crystal & space group & system & experiment & method & remark & result \\
\hline
Ho$_{6}$WN$_{6}$F$_{6}$ & R$\bar{3}$, #148 & - & - & r²SCAN & - & G 41 GPa; elastic modulus 109 GPa \\
tungsten tetraboride & P6$_{3}$/mmc, #194 & - & - & r²SCAN & - & magnetization M 0.00 μB/atom \\
ZrTiRu$_{2}$Rh$_{2}$Al$_{2}$ & P4mm, #99 & - & - & HSE & - & average volume per atom 14.5 Å3/atom \\
CrSiP$_{2}$ON$_{5}$ & Cm, #8 & temperature: 300, grain: 20 & - & Boltzmann equation in r²SCAN & without scattering by spins & average κ$_{L}$ at 300 K (BTE, r2SCAN) 58.36 W/m·K; worst-direction phonon thermal conductivity k$_{ph}$ at 300 K (Boltzmann transport, r2SCAN) 32.79 W/m·K; highest-to-lowest directional ratio of lattice thermal conductivity κ$_{l}$ at 300 K obtained by solving the BTE with r2SCAN force constants 2.58; r²SCAN κ$_{l}$,avg at T = 300 K and grain size d = 20 nm 12.1 W/m·K \\
LiCuFeSnS$_{4}$ & I$\bar{4}$, #82 & (112) slab & - & r²SCAN & may be polar & surface energy per unit area 0.52 J m⁻² \\
Ta$_{3}$Ru$_{2}$ & Cmmm, #65 & spin-paired calculation & - & r²SCAN & - & ρ 15.36 g cm⁻³; atomisation energy per atom 7.63 eV atom⁻¹; electronic density of states at the Fermi level N(E$_{F}$) 0.731 per eV per atom \\
Pd$_{2}$TiO$_{6}$ & P2$_{1}$/m, #11 & - & - & r²SCAN & - & ρ 5.66 g cm⁻³; atomisation energy per atom 4.70 eV atom⁻¹ \\
Ba$_{3}$PbTe$_{4}$ & Pmmm, #47 & temperature: 600, bands: hse06, doping: 21 & - & r²SCAN's bands fitted to HSE06's (with spin-orbit coupling) & - & bandgap of the input band structure (HSE06 with spin-orbit coupling, negative if the bands overlap) 1.62 eV \\
Hf$_{4}$Ni$_{4}$Ga$_{2}$SbAs & I$\bar{4}$, #82 & - & - & r²SCAN with the gap of HSE06, with independent particles & - & optical constant k of the film at 365 nm 2.51; index of refraction of the film at 365 nm 3.99 \\
Cu$_{2}$ZnBeTe$_{4}$ & I$\bar{4}$2m, #121 & spin-orbit: if heavy & - & Ziman's formula (on r²SCAN's electron-phonon coupling, with PBEsol's spin-orbit correction) & - & phonon-limited TCR at 300 K (r2SCAN, including any SOC correction) 0.357 % per K \\
CdInGaSnO$_{6}$ & R3, #146 & temperature: 300, bands: hse06, carriers: electrons, doping: 19 & - & perturbation theory (r²SCAN) & - & AMSET input high-frequency relative permittivity 4.4 \\
Cs2Au2Cd & Immm & (001) surface & - & r²SCAN+rVV10 & - & WF 1.75 eV \\
MgBe$_{5}$As$_{2}$Se$_{3}$ & Imm2, #44 & - & - & r²SCAN+rVV10 & - & G 44 GPa; elastic modulus 111 GPa \\
NaInTe$_{2}$ & R$\bar{3}$m, #166 & - & - & r²SCAN & - & ρ 5.37 g cm⁻³; energy relative to the most stable decomposition products 47 meV atom⁻¹; atomisation energy per atom 2.71 eV atom⁻¹ \\
Ni2In-type SrF2 & P63/mmc & - & SrF2 (Fm-3m): formation enthalpy = -1216.3 kJ/mol (298 K) & r²SCAN+rVV10 & - & heat of formation -4.16 eV atom⁻¹ \\
TlBiHfTiO$_{6}$ & R3m, #160 & - & - & r²SCAN with the gap of HSE06, with independent particles & - & optical constant k of the film at 532 nm 0.00; index of refraction of the film at 532 nm 2.48 \\
tungsten disilicide & C222, #21 & temperature: 600, bands: hse06, doping: 20 & - & Boltzmann transport at a constant relaxation time (r²SCAN's bands fitted to HSE06's, with spin-orbit coupling) & - & constant-relaxation-time thermoelectric power for 10²⁰ electrons/cm³ at 600 K -81 μV K⁻¹; inertial (conductivity) effective mass at 600 K with 10²⁰ electrons/cm³ 0.31 m₀; complexity factor N$_{v}$*K* at an electron doping level of 10²⁰ cm⁻³ and T = 600 K 3.2; constant-relaxation-time thermoelectric power for 10²⁰ holes/cm³ at 600 K 0.0 μV K⁻¹; conductivity effective mass at a hole concentration of 10²⁰ cm⁻³ and 600 K 0.57 m₀; N$_{v}$*K* for holes (p = 10²⁰ cm⁻³, T = 600 K) 1.1 \\
Cu$_{2}$ZnBSe$_{3}$Cl & Pmn2$_{1}$, #31 & - & - & HSE & - & computed band gap E$_{g}$ 2.10 eV \\
NaSc2AsS2 & R-3m & (0001) face & - & r²SCAN & - & surface energy per unit area 0.68 J m⁻² \\
CsRbK$_{2}$Pd$_{2}$P$_{4}$ & Amm2, #38 & - & - & TASK & - & computed band gap E$_{g}$ 1.44 eV \\
ReNiB & Pnma, #62 & - & - & Meep, on r²SCAN & - & contrast for dense lines and spaces on the mask 94.9 %; reticle-induced offset in best focus between two pitches 6.5 nm \\
NdZrCrB6 & Pbam & (041) surface & - & r²SCAN & - & WF 3.83 eV \\
Ta$_{3}$Al$_{2}$C & P4$_{1}$32, #213 & - & - & r²SCAN & - & average volume per atom 14.7 Å3/atom \\
MgSc2O4 & Fd-3m & (310) surface & - & r²SCAN & - & surface energy per unit area 1.60 J m⁻² \\